the (100) BaAg₂Bi₂ surface [#129] (t_film = 4.9 Å) was studied in hybrid DFT (HSE06), where its vacuum work function equals 3.42 eV.

Within HISS, a (110)-oriented slab of MgSc₂Ir (approximately 9 Å thick, indexed in the ordered unit cell, with Rh on the outermost Ir sites) is found to have a vacuum work function of 3.71 eV.